Calculated properties

[r²SCAN+rVV10] clean (0001)-oriented α-Al2O3 slab, ligand transfer O* + SO2Cl2 → O-SO2Cl* + Cl*, which hands Cl to a top Al atom (originally bonded to 3 O), 1.37 nm² surface cell: length of the new Cl-Al bond in the product = 2.11 Å, length of the new S-O bond in the product = 1.50 Å